Q: What does r2SCAN+U give for Mg₂FeNbO₆ (space group #146) (at 300 kelvin)?
A: The median mean free path (MFP) of heat-conducting phonons is 46 nm, the median group velocity v_g of the heat carriers is 4.2 km/s and the thermal-conductivity-weighted median phonon lifetime is 8.3 ps.